According to DFT-r2SCAN, a strontium atom occupying a zinc lattice site (Sr_Zn) in GaInZnO4 (No. 160) (remark: this charge state isn't settled) has a closest strontium–oxygen distance, charge state 0 of 2.24 Å and an off-center displacement of Sr (charge state 0) of 0.09 Å.